formula, system, method, remark, result
non-crystalline InGaZnO4 formed by cooling at 3 kelvin per picosecond, "O atom (bonded to 2 In, 1 Ga and 1 Zn at 1.99 to 2.34 Å), sample 4, generated by quenching, no defect introduced", HSE06 on r2SCAN geometries, such values missed their lab check; a learned potential made the glass, C_Q(¹⁷O) 5.20 MHz
amorphous InGaZnO_x (In/Ga/Zn molar ratio 2/2/1), "O atom (bonded to 1 In, 1 Ga and 1 Zn; 3.15 Å from the defect) at interstitial H (charge -1; as a hydroxyl; nearest metals Ga at 2.3 Å, In at 2.5 Å, In at 2.7 Å, In at 2.9 Å and Zn at 3.2 Å)", r²SCAN, "such values missed their lab check; a learned potential made the glass; metals trap two of the electrons, and in HSE06 such forms are almost never as stable as charge +1", C_Q(¹⁷O) -5.94 MHz; asymmetry parameter η of the electric field gradient tensor 0.81